Simulation summary

GaN, $\mathrm{Al_{Ga}}$-$\mathrm{Sn_{Ga}}$ pair | HSE06 hybrid DFT | total magnetization for charge state q = +1 0 μB
Lu$_5$GaS$_9$ (#2), $\mathrm{Zr_{Lu}}$ center, 2i site at (0.36, 0.16, 0.77) | r²SCAN with HSE06 band edges (remark: further charges may be stable) | transition level ε(+/0) measured from the VBM 2.10 eV | transition level ε(+/0) measured down from the CBM 0.66 eV
β-Ga2O3 (C2/m), C on O's site next to Zr on Ga's site | r2SCAN meta-GGA | E(d = 3.64 Å) − E(nearest pair) for q = -1 (lowest found) -0.23 eV
ZnSiAsP (#9), $\mathrm{Nb_{Si}}$ center | r²SCAN with HSE06 band edges | unpaired-electron count n$_{unp}$ at a net charge of +1 0.00 | unpaired-electron count n$_{unp}$ at a net charge of 0 1 | unpaired-electron count n$_{unp}$ at a net charge of -1 2
CaIr2Si2 (I4/mmm), (001) surface, ending in Ca over Si | r2SCAN meta-GGA | workfunction 2.53 eV
La$_6$Sn$_2$Si (#38), (010) face, terminated by La over Sn | r2SCAN meta-GGA | workfunction 2.92 eV
ordered Cs$_{0.4}$Rb$_{0.6}$Br (#12), $\mathrm{Ho_{Rb}}$ center, at (0, 0, 0), Wyckoff 2a | r²SCAN+rVV10 with HSE06 band edges (remark: further charges may be stable) | N$_{unpaired}$ (excluding 4f, q = +2) 0.00 | N$_{unpaired}$ (excluding 4f, q = +1) 1
HfZrO4 (Pc), Al on Hf's site next to Mg on Hf's site, an ordered alloy | HSE06 hybrid DFT (remark: the host may rearrange around Al_Hf–Mg_Hf(+1); a lower state of Al_Hf–Mg_Hf(+1) may be missing; shallow levels aren't counted) | highest stable charge state 1 e
ZnGaAlO4 (Imma), Li on Zn's site | r²SCAN with HSE06 band edges (remark: further charges may be stable) | emission FWHM at 300 K for electron capture in charge state 0 0.69 eV
chalcopyrite ZnGeAs$_2$, $\mathrm{Ge_{i}}$ center | r²SCAN with HSE06 band edges | ZPL (e⁻ capture at q = +1) 0.54 eV | relaxation energy E$_{rel}$ (electron capture, initial charge +1) 0.69 eV
LaSe$_2$ (#14), (001) face, terminated by LaSe$_2$ over LaSe$_2$, LaSe$_2$, LaSe$_2$ and LaSe, from the bulk band edges | HSE06 hybrid DFT | valence band maximum below the vacuum level 4.48 eV
anatase (TiO$_2$), $\mathrm{Fe_{Ti}}$ center, in the growth environment that most promotes this defect | r²SCAN with HSE06 band edges (remark: further charges may be stable) | formation energy with the Fermi level at midgap 1.05 eV
HoS (Fm-3m) | r2SCAN meta-GGA | NN Ho–S separation 2.74 angstrom
AgNb3O8 (Ibam), C on O's site, site 8j at 0.01 0.17 0 | r²SCAN with HSE06 band edges (remark: further charges may be stable) | transition level ε(4+/3+) measured from the VBM 2.18 eV | transition level ε(4+/3+) measured down from the CBM 0.86 eV | transition level ε(3+/2+) measured from the VBM 2.19 eV | transition level ε(3+/2+) measured down from the CBM 0.85 eV | transition level ε(2+/2−) measured from the VBM 2.21 eV | transition level ε(2+/2−) measured down from the CBM 0.83 eV
Mg$_2$ZnMoN$_4$ (#121), (110) face, terminated by a half layer of Mg over N, from the bulk band edges | r2SCAN meta-GGA | valence band maximum below the vacuum level 5.67 eV
TaCo$_2$B (#14), (011) face, terminated by Co over B | r2SCAN meta-GGA | workfunction 4.68 eV
NaF, Schottky pair, rock-salt | RPA+ on r²SCAN's orbitals | formation energy for well-separated, fully charged defects 3.06 eV
NiSi$_2$P$_3$ (#44), (010) face, terminated by SiP over NiP | r2SCAN meta-GGA | P surface-atom displacement along the outward normal, referenced to the slab center 0.46 angstrom | Si surface-atom displacement along the outward normal, referenced to the slab center -0.59 angstrom
ordered Cd$_{0.5}$Zn$_{0.5}$Te (#122), $\mathrm{Zn_{Cd}}$ center, in the growth environment that most promotes this defect | r²SCAN+rVV10 with HSE06 band edges | formation energy with the Fermi level at midgap 0.06 eV
SnGe$_6$Se$_8$ (#148) | r²SCAN+rVV10 | theoretical lowest direct bandgap 0.65 eV | theoretical band gap with SOC 0.57 eV
RbY(SeO$_3$)Cl$_2$ (#2), (010) face, terminated by O over Cl | r2SCAN meta-GGA | O surface-atom displacement along the outward normal, referenced to the slab center 0.04 angstrom
Sr$_6$YFe(BO$_3$)$_6$ (#148), $\mathrm{V_{O}}^{×}$ center, 18f site at (0.05, 0.16, 0.39), O-rich conditions | r²SCAN+U | formation energy E$_f$ 4.59 eV
BaSrMgSi2O7 (P21), interstitial H | r²SCAN with HSE06 band edges | transition level ε(+/−) measured from the VBM 4.20 eV | transition level ε(+/−) measured down from the CBM 2.10 eV
ZrRhSi (Pnma), (001) surface, ending in Zr over Si | r2SCAN meta-GGA | mean in-plane tensile surface stress 1.5 N/m